First-principles data

gas-phase dissociative electron attachment e⁻ + Al(CH2tBu)Cl2 → Al(CH2tBu)Cl + Cl⁻ | ωB97M-V//ωB97X-D3(BJ) (remark: not checked against measurements) | thermochemical reaction threshold ΔE(0 K) 1.59 eV
gas-phase reaction Al(C2H5)Cl2 → AlHCl2 + C2H4 | transition-state theory on PBE0-D3(BJ) with Lindemann falloff (remark: the same calculation in ωB97M-V missed its lab check on main-group rates) | common logarithm of the gas-phase rate coefficient in s⁻¹ at 300 °C, N₂ pressure 100 Pa -1.3
InGaZnO₄ (amorphous, quench rate = 3 K/ps), O atom (bonded to 1 In, 1 Ga and 1 Zn; 3.03 Å from the defect) at an O vacancy holding one H (charge -1; as H on metal; the missing O was bonded to 1 In, 1 Ga and 2 Zn; nearest metals Ga at 1.7 Å, Zn at 1.9 Å, In at 2.4 Å, Zn at 2.5 Å and Ga at 3.5 Å) | HSE06 on r²SCAN geometries (remark: such values missed their lab check; a learned potential made the glass; it may ionize in a larger cell; metals trap two of the electrons, and in HSE06 such forms are almost never as stable as charge +1) | oxygen-17 quadrupolar coupling C_Q 5.17 MHz
gaseous ClF2, name: chlorine difluoride | binary-encounter-Bethe (BEB) theory on Hartree-Fock orbitals with an ωB97M-V threshold (remark: not checked against measurements) | electron-impact total ionization cross section (TICS) at 200 eV 4.23 Å² | electron-impact total ionization cross section (TICS) at 500 eV 2.74 Å² | electron-impact total ionization cross section (TICS) at 1000 eV 1.73 Å²
Au (Fm3̄m, No. 225), freestanding 0.95-nm-thick (111)-oriented thin film, thickness 4 ML, temperature 300 K, current direction [101̄] | r2SCAN (remark: not checked against measurements) | ballistic conductance per unit width for a Fermi level shift of -0.2 eV 11.2 G₀/nm | ballistic conductance per unit width for a Fermi level shift of -0.1 eV 11.4 G₀/nm | ballistic conductance per unit width for a Fermi level shift of +0.1 eV 11.8 G₀/nm | ballistic conductance per unit width for a Fermi level shift of +0.2 eV 11.9 G₀/nm
wurtzite GaN with Sc on 16.7% of the cation sites, (0001) film at +2% biaxial strain, one quasi-random Ga40Sc8N48 cell | LDA (remark: not checked against measurements) | cell parameter a 3.272 angstrom | c-axis lattice constant 5.075 angstrom
the gas-phase protolysis Rh(CH2CHCH2)(CO)2 + HI → RhI(CO)2 + CH3CHCH2 | r²SCAN-D4//ωB97X-D3(BJ) (remark: the same calculation in ωB97M-V missed its lab check on activation energies) | enthalpy of the singlet transition state for step 2 of 2 relative to the separated reactants at 298 K 14.2 kJ mol⁻¹
pristine NiAl (110) facet, Si atom (in CH3Cl2Si; bonded to C and 2 Cl, and to Ni of the surface) of reacted SiMeCl3 (split into CH3Cl2Si (on Ni) and Cl (on Al and Ni)), 1.08 nm⁻² coverage | PBEsol ΔSCF on r²SCAN+rVV10 geometries (remark: its lab check passed, but had no case like this; other products may be lower) | Si 2p3/2 binding energy (referenced to the Fermi level, calibrated to one measured line) 101.07 eV
I/HfSi(210) (atomic adlayer, Si-terminated substrate, b < c < a), periodic surface cell of 1.07 square nanometres | optB88-vdW//rev-vdW-DF2 (remark: not checked against measurements) | average formation energy per adsorbate with respect to I2 gas, 6.5 adsorbates/nm² -1.66 eV | average formation energy per adsorbate with respect to I2 gas, 7.5 adsorbates/nm² -1.43 eV
Ti-alloyed polar Pca2₁ Hf₀.₅Zr₀.₅O₂ with Ti on 6.25% of cation sites, (111) film with ε_xx = ε_yy = +1% in the film plane, one quasirandom Hf₁₅Zr₁₅Ti₂O₆₄ supercell, monodomain, index 1 for the long axis, index 3 for the polarization direction relative to fluorite | LDA (remark: not checked against measurements) | elastic constant C11 348 GPa | elastic constant C22 387 GPa | elastic constant C33 376 GPa | elastic constant C23 121 GPa | elastic constant C13 98 GPa | elastic constant C12 131 GPa
amorphous Al₂O₃ surface bearing 7.2 OH groups per nm², reaction O-H* + MoO2Cl2 → O-MoO2Cl* + HCl at a full inhibitor layer of methanethiol (bound by MeSH + OH* → CH3S* + H2O; 4.5 per nm²), 1.11 nm² periodic slab model | r²SCAN+rVV10 (remark: one patch of a glass that a learned potential made; the slab has a lower form) | transition-state H–Cl distance (reacting atoms) 1.60 angstrom | transition-state Mo–O distance (reacting atoms) 1.95 angstrom | transition-state O–H distance (reacting atoms) 1.16 angstrom | transition-state Mo–Cl distance (reacting atoms) 3.21 angstrom
hexagonal GaN, Ge_N, global-minimum configuration found for each charge state | r2SCAN (remark: not checked against measurements) | algebraically smallest eigenvalue of P_ij, the elastic dipole tensor, in the 0 charge state (positive if the crystal expands) 17.2 eV | intermediate eigenvalue of the elastic dipole tensor in charge state 0 (positive for lattice expansion) 23.9 eV | largest principal value of the elastic dipole tensor in charge state 0 (positive for lattice expansion) 25.8 eV
the reaction AlH2(CH2CHCH2)* → AlH(CH2CHCH2)* + H* on Al/Rh-terminated RhAl(110) | optB88-vdW//rev-vdW-DF2 (remark: this method puts whole depositions too far uphill) | ΔE_rxn (species adsorbed separately) -0.13 eV
a-InGaZnO (In:Ga:Zn = 5:1:6), Ga atom (neighbours O at 1.83, 1.83, 1.85 and 1.91 Å; nearest metal Zn at 3.12 Å), sample 1, generated by quenching, no defect introduced | r²SCAN ΔSCF (remark: not checked against measurements; a learned potential made the glass) | Ga 2p chemical shift in binding energy, referenced to the average of all Ga sites in the defect-free film -0.14 eV
a-InGaZnO (In:Ga:Zn = 1:1:4), Zn atom (bonded to 4 O; 3.45 Å from the defect) at an O vacancy holding one H (charge -1; as H on metal; the missing O was bonded to 1 Ga and 3 Zn; nearest metals Ga at 1.7 Å, Zn at 2.0 Å, Zn at 2.5 Å, Zn at 2.6 Å and Zn at 3.3 Å) | r2SCAN (remark: not checked against measurements; a learned potential made the glass; it may ionize in a larger cell; metals trap two of the electrons, and in HSE06 such forms are almost never as stable as charge +1; includes a lasting rearrangement of the glass; without the cell's charged background, about 0.2 eV higher per unit of positive charge; with the core hole its sign may differ) | initial-state Zn 1s core-level shift (CLS) from the mean Zn binding energy in the defect-free film -0.08 eV | defect-induced initial-state shift in the Zn 1s binding energy of the same atom 0.10 eV
gas-phase dissociative ionization e⁻ + GaMeI2 → GaMeI⁺ + I + 2 e⁻ | PBE0-D3(BJ)//ωB97X-D3(BJ) (remark: not checked against measurements) | thermochemical reaction threshold ΔE(0 K) 9.80 eV
protolytic elimination of HCl from SiHCl₃ + CH₃CH(CH₃)OH to form SiHCl₂OCH(CH₃)₂ in the gas phase | ωB97M-V//ωB97X-D3(BJ) | Eckart transmission coefficient for the highest-energy transition state at 100 °C 1 | Eckart transmission coefficient for the highest-energy transition state at 200 °C 1 | Eckart transmission coefficient for the highest-energy transition state at 300 °C 1 | Eckart transmission coefficient for the highest-energy transition state at 400 °C 1
clean Ge(111)-(2×2) adatom reconstruction, reaction SiH2Cl2(g) → SiHCl2* + H* (dissociative adsorption; SiHCl2 goes to the Ge rest atom and H to the Ge adatom) at an adatom and the nearest rest atom (bare Ge and bare Ge), 1.66 nm² simulation cell | RPBE//r²SCAN+rVV10 (remark: not checked against measurements) | adsorption energy before reaction, E(adsorbed) − E(separated) 0.19 eV | energy of reaction, from isolated reactants to product 0.69 eV | ΔE_rxn from the separated reactants to the product, at the most favourable site found -0.32 eV
Mg/Zr co-substituted wurtzite AlN with cation-site fractions of 4.17% Mg and 4.17% Zr, zero stress, single Al₄₄Mg₂Zr₂N₄₈ SQS, homogeneous polarization switching via the nonpolar h-BN-like phase | PBEsol (remark: not checked against measurements) | energy barrier to polarisation reversal, ΔE_b 158.0 meV per formula unit | E_reversed − E_initial (dopants fixed in place) 2.3 meV per formula unit | spontaneous polarization P_s (half the switched charge along c) 128.9 μC/cm²
layered hexagonal (held flat) AlN with Sc on 4.17% of the cation sites, stress-free, one quasi-random Al46Sc2N48 cell | r²SCAN+rVV10 | average AIM (Bader) charge of Al 2.53 e | average AIM (Bader) charge of Sc 1.88 e | average AIM (Bader) charge of N -2.50 e
In vacancy decorated with 2 H atoms near the amorphous Al₂O₃/amorphous In₃GaZn₂O₈ interface, d_int = 2.3 Å (in a-In₃GaZn₂O₈, from interface #1) | HSE06 (remark: one site in one model) | net spin magnetic moment in charge state -1 0.00 μ_B
amorphous SiO₂ surface bearing 4.1 OH groups per nm², reaction C3H9Si* + H2 → C3H10Si + H* at a full inhibitor layer of (dimethylamino)trimethylsilane (bound by SiMe3(NMe2) + H* → SiC3H9* + C2H7N; 2.8 per nm²), 1.45 nm² periodic slab model | HSE06-D3(BJ)//r²SCAN+rVV10 (remark: r2SCAN+rVV10 missed its lab check on layers' densities and losses; one patch of a glass that a learned potential made; the slab has a lower form) | activation energy E_a referenced to the adsorbed state 2.49 eV | apparent barrier (transition state vs. separated reactants) 2.45 eV | adsorbed-product state energy with respect to the isolated reactants 0.74 eV | energy of the separated products relative to the separated reactants 1.21 eV | reaction energy for desorption of the gaseous product 0.47 eV
rutile-structured TiO₂, film orientation: (110), biaxial strain: -0.5%, space group: Imma, No. 74 | r²SCAN+rVV10 (remark: not checked against measurements; its symmetry isn't settled) | O weight at the valence band maximum (VBM) 0.97 | fraction of Ti character at the bottom of the conduction band 0.96
o-ZrO₂ (Pca2₁, polar), unstrained | HSE06 | theoretical band gap E_g 5.57 eV